| Compound | Case | Theory | Remark | Result |
|---|---|---|---|---|
| glassy In₂O₃ | In atom (bonded to 6 O at 2.09 to 2.36 Å) (the higher in coupling of 2 such), pristine, quenched model 5 | HSE06 on r2SCAN geometries | such values missed their lab check, which had only other elements; a learned potential made the glass | quadrupole coupling C_Q of ¹¹⁵In 191 MHz |
| amorphous 5:1:3 indium-gallium-zinc oxide | In atom (bonded to 6 O at 2.09 to 2.26 Å), pristine, quenched model 5 | r²SCAN | such values missed their lab check, which had only other elements; a learned potential made the glass | quadrupole coupling C_Q of ¹¹⁵In -134 MHz; field-gradient asymmetry η 0.47 |
| amorphous In-Zn oxide (In:Zn = 1:1) | In atom (bonded to 4 O; to 5 O without the defect; 2.35 Å from the defect) at an O vacancy (charge +2; the missing O was bonded to 3 In and 1 Zn; nearest metals In at 2.0 Å, Zn at 2.2 Å, In at 2.4 Å, In at 2.5 Å and In at 3.5 Å) | HSE06 on r2SCAN geometries | such values missed their lab check, which had only other elements; a learned potential made the glass | quadrupole coupling C_Q of ¹¹⁵In -160 MHz |
| amorphous In-Ga oxide (In:Ga = 1:1) | In atom (bonded to 6 O; 3.64 Å from the defect) at an O vacancy with one H 3.2 Å away (charge -1; as H on metal; the missing O was bonded to 1 In and 2 Ga; the metals nearest to the vacant site are In at 1.7 Å, Ga at 1.7 Å, Ga at 2.2 Å, Ga at 2.6 Å and Ga at 3.5 Å) | LAK on r2SCAN geometries | such values missed their lab check, which had only other elements; a learned potential made the glass; metals trap two of the electrons, and in HSE06 such forms are almost never as stable as charge +1; includes a lasting rearrangement of the glass | quadrupole coupling C_Q of ¹¹⁵In 304 MHz |
| amorphous 5:1:6 indium-gallium-zinc oxide | In atom (bonded to 6 O; 2.69 Å from the defect) at interstitial H (charge -1; as a hydroxyl; nearest metals Zn at 2.6 Å, In at 2.7 Å, Ga at 2.8 Å, In at 2.9 Å and In at 2.9 Å) | LAK on r2SCAN geometries | such values missed their lab check, which had only other elements; a learned potential made the glass; it may ionize in a larger cell; metals trap two of the electrons, and in HSE06 such forms are almost never as stable as charge +1 | quadrupole coupling C_Q of ¹¹⁵In -114 MHz |
| amorphous In-Ga-Zn oxide (In:Ga:Zn = 10:1:1) | In atom (bonded to 5 O at 2.03 to 2.42 Å), defect-free, quenched sample 6 | HSE06 on r2SCAN geometries | such values missed their lab check, which had only other elements; a learned potential made the glass | quadrupole coupling C_Q of ¹¹⁵In -349 MHz |
| amorphous 1:3:6 indium-gallium-zinc oxide | In atom (bonded to 5 O and 1 H; to 6 O without the defect; 1.95 Å from the defect) at an O vacancy holding two H (charge 0; as two H on metals; the missing O was bonded to 3 In and 1 Zn; nearest metals Zn at 2.3 Å, In at 2.3 Å, In at 2.4 Å, In at 2.5 Å and In at 3.0 Å) | r²SCAN | such values missed their lab check, which had only other elements; a learned potential made the glass | quadrupole coupling C_Q of ¹¹⁵In 240 MHz; field-gradient asymmetry η 0.42 |
| amorphous In-Ga mixed oxide with a molar In-to-Ga ratio of 1:5 | In atom (bonded to 5 O; 2.50 Å from the defect) at an O vacancy (charge +2; the missing O was bonded to 2 In and 2 Ga; nearest metals Ga at 1.7 Å, Ga at 2.2 Å, In at 2.5 Å, In at 2.9 Å and Ga at 3.1 Å) | LAK on r2SCAN geometries | such values missed their lab check, which had only other elements; a learned potential made the glass; includes a lasting rearrangement of the glass | quadrupole coupling C_Q of ¹¹⁵In 175 MHz |
| amorphous 4:1:1 indium-gallium-zinc oxide | In atom (neighbours O at 2.07, 2.15, 2.18 and 2.19 Å; H at 1.82 Å; nearest metal Zn at 2.88 Å; 1.82 Å from the defect) at an O vacancy holding one H (charge -1; as H on metal; the missing O was bonded to 3 In; nearest metals In at 1.4 Å, In at 2.2 Å, In at 2.6 Å, In at 3.6 Å and Ga at 3.8 Å) | HSE06 on r2SCAN geometries | such values missed their lab check, which had only other elements; a learned potential made the glass; metals trap two of the electrons, and in HSE06 such forms are almost never as stable as charge +1; includes a lasting rearrangement of the glass | quadrupole coupling C_Q of ¹¹⁵In 362 MHz; field-gradient asymmetry η 0.31 |
| amorphous 1:4:1 indium-gallium-zinc oxide | In atom (bonded to 6 O; 2.26 Å from the defect) at an O vacancy holding one H (charge -1; as H on metal; the missing O was bonded to 1 In, 2 Ga and 1 Zn; nearest metals Ga at 1.7 Å, Zn at 2.1 Å, In at 2.3 Å, Ga at 2.6 Å and Ga at 3.4 Å) | LAK on r2SCAN geometries | such values missed their lab check, which had only other elements; a learned potential made the glass; metals trap two of the electrons, and in HSE06 such forms are almost never as stable as charge +1; includes a lasting rearrangement of the glass | quadrupole coupling C_Q of ¹¹⁵In 149 MHz |
| amorphous In-Zn mixed oxide with a molar In-to-Zn ratio of 2:1 | In atom (bonded to 6 O at 2.03 to 2.61 Å), pristine, quenched model 8 | r²SCAN | such values missed their lab check, which had only other elements; a learned potential made the glass | quadrupole coupling C_Q of ¹¹⁵In -283 MHz; field-gradient asymmetry η 0.61 |
| amorphous In-Ga-Zn oxide (In:Ga:Zn = 1:2:1) | In atom (bonded to 5 O; 3.00 Å from the defect) at interstitial H (charge -1; as a hydroxyl; nearest metals Ga at 2.5 Å, Ga at 2.5 Å, Ga at 2.8 Å, In at 2.8 Å and In at 3.0 Å) | HSE06 on r2SCAN geometries | such values missed their lab check, which had only other elements; a learned potential made the glass; it may ionize in a larger cell; metals trap two of the electrons, and in HSE06 such forms are almost never as stable as charge +1; includes a lasting rearrangement of the glass | quadrupole coupling C_Q of ¹¹⁵In 237 MHz |